Within HSE06, AsCdIZn (R3m, #160) is found to have a computed E_g^dir of 1.06 eV, a computed fundamental gap including spin–orbit effects of 0.96 eV and a computed minimum direct band gap with spin-orbit coupling of 0.96 eV.

Within r2SCAN, As4MgSi2Zn (I-4, #82) is found to have a main component V_zz of the EFG tensor at Mg of 0.66 ×10²¹ V/m², an EFG asymmetry parameter η at the Mg site of 0.00, a magnitude of the Mg quadrupole coupling constant of 3.15 MHz, a highest nuclear quadrupole resonance frequency of magnesium of 0.946 MHz, a main component V_zz of the EFG tensor at Zn of 2.21 ×10²¹ V/m² and an EFG asymmetry parameter η at the Zn site of 0.00.

BHfRu3 (Pm-3m, #221) was studied in r2SCAN (remark: metallic, and in good metals electrons carry most of the heat), where its Pugh ratio (K/G) equals 1.65, its speed of longitudinal sound waves equals 6.27 km/s, its v_t equals 3.63 km/s, its average sound speed v_avg equals 4.02 km/s, its T_Debye equals 501 K and its κ_ph,min equals 1.3 W m⁻¹ K⁻¹.

Zr2ZnN (Cmcm) was studied in r2SCAN, where its elastic stiffness C11 equals 279 GPa, its elastic stiffness C12 equals 88.8 GPa, its elastic stiffness C13 equals 85.1 GPa, its elastic stiffness C22 equals 251 GPa, its elastic stiffness C23 equals 65.4 GPa and its elastic stiffness C33 equals 353 GPa.

InO8P2Sr (C2/m, #12) was studied in r2SCAN, where its main component V_zz of the EFG tensor at Sr equals -8.94 ×10²¹ V/m², its EFG asymmetry parameter η at the Sr site equals 0.45, its magnitude of the Sr quadrupole coupling constant equals 65.9 MHz, its highest nuclear quadrupole resonance frequency of strontium equals 10.8 MHz, its main component V_zz of the EFG tensor at In equals -4.13 ×10²¹ V/m² and its EFG asymmetry parameter η at the In site equals 0.98.

Li3Mg2PuO6 (C2/m) was studied in r2SCAN, where its magnetic moment equals 0.00 μB per atom.

CePtCd (P-62m) was studied in r2SCAN, where its ρλ figure of merit along the worst transport axis equals 20.5 ×10⁻¹⁶ Ω m² and its current spin polarization equals -21 %.

B3Co4 (C2/c, #15) was studied in r2SCAN, where its elastic stiffness C46 equals -12.9 GPa.